DFT results

| Formula | Space group | System | Theory | Remark | Result |
|---|---|---|---|---|---|
| tetragonal Ca3TiO5 | P4/mmm | - | DFT (r2SCAN) | - | ρ 3.50 g/cm3; decomposition energy ΔEd (compound minus competing phases) 88 meV/atom; cohesive energy 6.05 eV/atom |
| TiV47Ga15BC16 | Pmm2 | no spin | DFT (r2SCAN) | - | calculated bandgap 0.00 eV |
| Na2LiCuMg2Te4 | C2/m | - | r2SCAN+rVV10 | - | ΔEf -0.94 eV/atom |
| trigonal Hf2NF2 | P-3m1 | - | r2SCAN+rVV10 | - | ΔEf -2.55 eV/atom |
| Ta4Ni25 | I-43m | - | DFT (r2SCAN) | - | bulk modulus 221 GPa |
| MoBe2 | P63/mmc | (11-20) surface | DFT (r2SCAN) | - | vacuum work function 4.76 eV |
| orthorhombic Ti15TeO32 | Fmm2 | - | r2SCANh | - | ΔEf -3.18 eV/atom |
| orthorhombic Ba3Zn2(BO3)3F | Pnma | - | hybrid DFT (HSE06) | - | magnetic moment per atom 0.00 Bohr magnetons per atom |
| Mn8Co13Sb8 | R3m | (11-20) surface | DFT (r2SCAN) | - | surface energy 1.49 J m-2 |
| rhombohedral CaNbF6 | R-3m | - | DFT (r2SCAN) | - | average volume per atom 18.9 A^3/atom |
| monoclinic HoMn2O4 | P2/m | - | r2SCAN+U | 4f moments left out | magnetic moment per atom 0.00 Bohr magnetons per atom |
| trigonal GdO | P3m1 | - | DFT (r2SCAN) | the magnetic order is undecided | maximum atomic magnetic moment μ_max 7.60 μB; magnetization 0.91 T; absolute DOS spin polarization at EF 14 %; energy advantage of parallel spin alignment over the best alternative arrangement -2 meV per magnetic atom |
| Ba2Pd6Si | R-3m | (20-25) surface | DFT (r2SCAN) | - | vacuum work function 3.40 eV |
| Sr2Ag7Se6 | P-31m | - | DFT (r2SCAN) | - | rigidity modulus 14 GPa; Young's modulus 39 GPa |
| tetragonal Ti3S | P4/nmm | - | DFT (PBEsol) | - | ρ 4.63 g/cm3; decomposition energy ΔEd (compound minus competing phases) 236 meV/atom; total density of states (TDOS) at EF 1.15 per eV per atom |
| cubic Zr3Pt | Pm-3n | - | r2SCAN, harmonic | - | r2SCAN wavenumber of the lowest Γ-point optical phonon (negative when imaginary) 93 cm⁻¹; maximum Γ-point phonon frequency ω_max (r²SCAN, no non-analytic term correction) 239 cm⁻¹; lowest phonon frequency at cell-doubling wave vectors from r2SCAN (negative values denote imaginary modes) 38 cm⁻¹; largest-magnitude imaginary frequency in the r2SCAN phonon spectrum (shown as negative, 0 if none) 0 cm⁻¹; upper limit of the r2SCAN phonon spectrum 239 cm⁻¹; avg. phonon freq. (DFT, r2SCAN) 124 cm⁻¹ |
| Y12AuNb3O28 | P2 | (10-1) surface | DFT (r2SCAN) | may be polar | surface energy 1.00 J m-2 |
| ErCu4Au | F-43m | (111) surface | DFT (r2SCAN) | - | surface energy 1.55 J m-2 |
| chalcopyrite MgSiAs2 | - | - | HSE06+D3 | - | average volume per atom 22.4 A^3/atom |
| trigonal Ti9SbS16 | P-3m1 | - | DFT (r2SCAN) | - | area fraction of the dominant facet family in the Wulff shape 48 %; equilibrium crystal shape (ECS) elongation 1 |
| orthorhombic ordered In0.5Ga0.5N | Pna2_1 | - | hybrid DFT (HSE06) | - | ΔEf -0.23 eV/atom |
| cubic La3AsTe3 | I4_132 | - | r2SCAN+rVV10 | - | rigidity modulus 22 GPa; Young's modulus 55 GPa |
| monoclinic Sr5LaV2O7N3 | P2_1 | - | DFT (r2SCAN) | - | average volume per atom 15.9 A^3/atom |
| NaLi11Cu6Sn6 | P3m1 | - | r2SCAN+rVV10 | - | average volume per atom 15.5 A^3/atom |